First-principles data

Na$_{4}$OI$_{2}$ (space group I4/mmm, No. 139) by r²SCAN+rVV10 → net magnetization 0.00 μB/atom
LiBe$_{2}$InTe$_{4}$ (space group I$\bar{4}$, No. 82) by r²SCAN+rVV10 → net magnetization 0.00 μB/atom
InAlF4 (space group Cc) by r2SCAN → net magnetization 0.00 μB/atom
Al$_{2}$PON$_{3}$ (space group P2$_{1}$/m, No. 11) by r2SCAN → net magnetization 0.00 μB/atom
Li$_{8}$CrMn$_{2}$Si$_{6}$F$_{6}$ (space group I4/mmm, No. 139) by r2SCAN → net magnetization 0.00 μB/atom
GaSi$_{3}$Se (space group P$\bar{3}$m1, No. 164) by r²SCAN+rVV10 → net magnetization 0.00 μB/atom
Li3Cu3Mg15Ni16TaO38 (space group R3) by r²SCAN+U → net magnetization 0.01 μB/atom
ZrRhBi (space group P63mc) by r2SCAN → net magnetization 0.00 μB/atom
Os$_{3}$O$_{8}$ (space group Cmmm, No. 65) by r2SCAN (remark: the magnetic order is undecided) → net magnetization 0.00 μB/atom
Y$_{7}$Ac$_{8}$ScO$_{24}$ (space group P$\bar{1}$, No. 2) by r2SCAN → net magnetization 0.00 μB/atom
MnRhO$_{4}$ (space group I4$_{1}$md, No. 109) by r²SCAN+U → net magnetization 0.33 μB/atom
CaZn$_{2}$As$_{2}$ (space group P$\bar{3}$m1, No. 164) by r2SCAN → net magnetization 0.00 μB/atom
double half-Heusler Ti2FeNiSb2 (space group I-42d) by HSEsol → net magnetization 0.00 μB/atom
zirconium molybdate (space group C2/m, No. 12) by vdW-DF3-opt2 → net magnetization 0.00 μB/atom
La3Mg (space group Pm-3m) by r2SCAN → net magnetization 0.00 μB/atom
CaZnAlSbO6 (space group P42/n) by r2SCAN → net magnetization 0.00 μB/atom